hydrogenated a-Si containing 10 atomic percent hydrogen (represented by H12Si108), reaction Si-Si + H2S → Si-SH + H-Si of one molecule with one Si-Si bond, at one 2.29 Å bond picked as typical, with the attacked Si bonded to 1 H and 3 Si, and the leaving Si to 4 Si at angles of 103°, 113° and 123° to the bond, at the transition state by r2SCAN+rVV10 (remark: a learned potential made the glass; the attacked bond doesn't fully break) → partial-Hessian imaginary frequency (remaining host atoms fixed) 871 cm⁻¹, distance between the attacked and leaving Si atoms 2.31 angstrom, r(Si_attacked–S_molecule) 2.52 angstrom, interatomic distance between the reacting molecule's S and the migrating H 1.88 angstrom, distance between the leaving Si and the transferred H 1.81 angstrom
amorphous ZnSnO3, reaction Zn-O + NH3 → Zn-NH2 + H-O of one molecule with one Zn-O bond, at one 2.1 Å bond picked as typical, with the attacked Zn bonded to 6 O, and the leaving O to 3 Zn and 1 Sn at angles of 89°, 107° and 148° to the bond, at the transition state by r2SCAN+rVV10 (remark: a learned potential made the glass; other bonds change too) → partial-Hessian imaginary frequency (remaining host atoms fixed) 273 cm⁻¹, internuclear distance r between the attacked zinc and the leaving oxygen 2.81 angstrom, r(Zn_attacked–N_molecule) 2.41 angstrom, interatomic distance between the reacting molecule's N and the migrating H 1.28 angstrom, distance between the leaving O and the transferred H 1.17 angstrom